Task: estimate the r2SCAN+D3(BJ) result for the (100) face of CuAsSe$_2$ (Pna2$_1$) (11.4 Å thick).
Answer: surface energy 0.25 J/m2

Q: What does DFT-PBEsol give for the (110) face of KIn$_2$ClBr$_2$ (I4/mmm) (6.4 Å thick)?
A: The surface energy is 0.07 J/m2.

Q: What does DFT-PBEsol give for the (10$\bar{1}$1) face of ilmenite-type ZnGeO$_3$ (R$\bar{3}$) (4.1 Å thick)?
A: The surface energy is 0.78 J/m2.

Task: estimate the DFT-HSE06 result for the (100) surface of WMo (P4/nmm) (11.1 Å film) (remark: doubtful: it includes the strain energy of another functional's geometry).
Answer: surface energy 3.52 J/m2